formula; space group; system; experiment; method; remark; result
tetragonal Co1 O4 Sm1 Sr1; No. 107; -; -; r2SCANh; -; ΔHf -2.75 eV atom⁻¹
Zr6ZnIn5; Cmmm; (100) surface; -; r²SCAN; -; surface energy per unit area 1.36 J m-2
(113)-oriented monoclinic Co3 Ni8 surface; No. 12; -; -; r²SCAN; -; work function Φ 4.95 eV
rhombohedral In1 Sc1 Te2; No. 166; -; -; r²SCAN; -; bulk modulus K 34 GPa
cubic O3 Ra1 Zr1; No. 221; -; -; MPB, on r2SCAN with the gap of HSE06; -; minimum center-to-center spacing of two waveguides at a wavelength of 450 nm 742 nm
cubic Ga1 Gd3 O1; No. 221; -; -; r²SCAN; -; bulk modulus K 85 GPa
tetragonal Ga1 Pt8; No. 139; -; -; r²SCAN; -; average volume per atom 15.1 A^3/atom
rutile titanium(IV) oxide; No. 136; -; size of the birefringence = 0.287 (rutile, visible), refractive index = 2.7 (rutile, visible); HSE06, on the structure from r2SCAN, of the electrons alone, at long wavelengths; -; "optical birefringence from the HSE06 hybrid functional 0.207; HSE06 refractive index 2.458"
orthorhombic Sc1 Sr1 Te4 Y1; No. 62; -; -; r2SCAN, quasi-harmonic to first order; -; "average linear CTE at room temperature (r2SCAN) 13.2 ppm/°C; mean linear CTE (300–1000 K, r2SCAN) 13.4 ppm/°C; average Grüneisen parameter at room temperature (r2SCAN) 1.442; thermal pressure coefficient αK_T at room temperature calculated with r²SCAN 1.76 MPa/K"
(0001)-oriented rhombohedral Ba3 La4 O9 surface; No. 146; -; -; r²SCAN; may be polar; surface energy per unit area 0.80 J m-2
cubic Au1 Os1 Sc2; No. 225; -; -; G0W0@r2SCAN; -; "G0W0 electron lifetime at 2 eV 8.5 fs; inelastic mean free path of electrons at 2 eV from one-shot GW 2.5 nm; inelastic mean free path of electrons at 5 eV from one-shot GW 0.7 nm; inelastic lifetime τ of 2 eV holes in the G0W0 approximation 9.4 fs; G0W0 hole inelastic mean free path at 2 eV 2.1 nm"
langasite-type Sr3Fe3SbSi2O14; -; -; -; r2SCAN+U; -; average volume per atom 13.5 A^3/atom